Calculations on a hydroxyl's O at interstitial H (charge +1) in amorphous indium-gallium oxide (1:2 In:Ga) with r²SCAN (remark: such values missed their lab check; a learned potential made the glass; some sites aren't minima in HSE06; some sites include a lasting rearrangement of the glass) yield a mean absolute nuclear quadrupole coupling constant C_Q of oxygen-17 across the 10 sites bonded to 1 indium and 1 gallium neighbours of 6.45 MHz and a mean absolute nuclear quadrupole coupling constant C_Q of oxygen-17 across the 4 sites bonded to 1 indium and 2 gallium neighbours of 5.44 MHz.

Calculations on (CH₃)₃CNH₂(ads) → CH₃C(CH₂)(CH₃)NH₂(ads) + H(ads) on Mo(110) at a NH precoverage of 10.7 nm⁻² (supercell area of 1.12 nm²) with harmonic transition-state theory on RPBE//rev-vdW-DF2 (remark: may be too fast, as any rise to the separated fragments isn't counted; the reactant is unbound in this method, so this means little) yield a log10 of the forward rate constant in s⁻¹ at 200 °C of -4.8, a log10 of the forward rate constant in s⁻¹ at 300 °C of -1.9 and a log10 of the forward rate constant in s⁻¹ at 400 °C of 0.1.